Computed values

formula, system, method, remark, ΔrG(25 °C) [kJ/mol]
reaction H2O2 + GeH(SiH3)3 → H2O + Ge(OH)(SiH3)3 in aqueous solution, "undissociated molecules at 1 mol/L in pure water, no explicit solvent", PBE0-D3(BJ)/SMD//B3LYP-D4, checked against only a few measurements, -335.9
reaction H2O + SnH3(GeH3) → GeH3(OH) + SnH4 in aqueous solution, "undissociated molecules at 1 mol/L in pure water, no explicit solvent", PBE0-D3(BJ)/SMD//B3LYP-D4, checked against only a few measurements, 28.8
the aqueous reaction Si(OH)2(NH2)(N(SiH3)2) + H3PO4 → Si(OH)2(NH2)(OP(O)(OH)2) + SiH3(NHSiH3), "undissociated molecules at 1 mol/L in pure water, no explicit solvent", PBE0-D3(BJ)/SMD//B3LYP-D4, checked against only a few measurements, -47.3
reaction CH3C(O)OOH + SiH2(CH3)(SiH2OH) → CH3COOH + SiH2(CH3)(OSiH2OH) in aqueous solution, "undissociated molecules at 1 mol/L in pure water, no explicit solvent", PBE0-D3(BJ)/SMD//B3LYP-D4, checked against only a few measurements, -523.7